Calculated properties

θ-TaN(0001), with a full layer of NH in the places of the next N, Cl atom (in Cl3Ta; bonded to Ta; accepting an H bond from N; Cl-Ta 2.39 Å; one of 2 alike) of the adsorbed product of the step N-TaCl4* + H → N-TaCl3* + HCl (earlier: TaCl5 binds at N-H and loses Cl as HCl), coverage 1.12 per nm²
functional: PBEsol ΔSCF on r2SCAN+rVV10 geometries
remark: its lab check passed, but had no case like this; an idealized termination; the program warned about the relaxation's electronic state; the slab is probably too thin, so it may be 0.4 eV off; the product may have lower forms
Cl 2p3/2 BE (vs. E_F, one-point calibration to experiment): 198.07 eV

bare C54-TiSi2(001), Cl atom (bonded to P; one of 3 alike) of intact adsorbed PCl3, coverage 0.64 per nm²
functional: r2SCAN ΔSCF on r2SCAN+rVV10 geometries
remark: its lab check passed, but had no case like this; the thin slab distorts; the surface is metastable, as it has a lower form; at best metastable, as a reacted form is lower
Cl 2p3/2 BE (vs. E_F, one-point calibration to experiment): 199.27 eV